Simulation summary

Compound  System  Method  Remark  BE(Mg 2p3/2) relative to E_vac of the surface prior to adsorption (single-line experimental calibration) [eV]
hydroxylated MgO(111) (13.1 bridging OH/nm²)  Mg atom (in C5H5MgO3; bonded to C, and to 3 O of the surface) of the adsorbed product of the step O-Mg(C5H5)* + O3 → O-Mg(C5H5O3)* (earlier: MgCp2 binds at O-H and loses Cp as CpH), coverage 1.09 per nm²  r2SCAN ΔSCF on r2SCAN+rVV10 geometries  its lab check passed, but had no case like this; its calibration, in a metal, may not carry over; the product may have lower forms  52.17